Crystal, Case, Theory, Remark, Isotropic ³¹P hyperfine coupling a [MHz], Axial ³¹P hyperfine coupling b (A∥ = a + 2b) [MHz]
gallium phosphide, "N-vacancy pair (N_P–V_Ga), charge -1, spin 1, about C3v symmetry, nucleus: P with 3 Ga at 2.34 to 2.36 Å, with the most spin, mean of 3 alike", hybrid DFT (HSE06), the isotropic part lacks core polarization, 257, 78.1